Calculated properties

Crystal & Space group & Case & Theory & Remark & Result \\
\hline
strontium magnesium uranium oxide (Sr₂MgUO₆) & P2₁/c, No. 14 & (011) surface plane & DFT (r2SCAN) & - & surface energy σ 1.14 J m-2 \\
Ce2Ni4Ga3 & C2/m & (001) surface, slab: large & RPBE & - & E$_{ads}$(C) from RPBE 2.07 eV; E$_{ads}$(O) from RPBE -2.20 eV; carbon adsorption energy minus oxygen adsorption energy calculated with the RPBE functional 4.27 eV \\
trigonal Bi$_2$In$_2$Se$_5$ & P-3m1 & - & r2SCAN+rVV10 & with spin-orbit coupling & energy relative to competing phases 64 meV/atom \\
orthorhombic CuRuO$_4$ & Cmmm & - & r2SCAN+rVV10 & - & volume 10.0 Å3/atom \\
trigonal InSiTe$_3$ & P-31m & Cu$_\text{i}$ & the study of a defect (r2SCAN+rVV10, against HSE06's band edges) & - & ΔE$_f$ of the defect at midgap under optimal growth conditions for its formation 0.59 eV; energy to form the interstitial from its elemental reservoir at a mid-gap Fermi level 0.51 eV \\
orthorhombic Cu$_5$Al$_3$ & Cmmm & - & DFT (r2SCAN) & - & volume 12.5 Å3/atom \\
monoclinic Ta$_4$CN & C2/m & (1 1 1) face & the study of adsorption in BEEF-vdW (on RPBE's structures) & - & standard deviation of the oxygen adsorption energy over the BEEF-vdW ensemble 0.27 eV \\
hexagonal Zr$_5$Si$_3$B & P6$_3$/mcm & (10-12) face & DFT (r2SCAN) & - & surface energy σ 1.96 J m-2 \\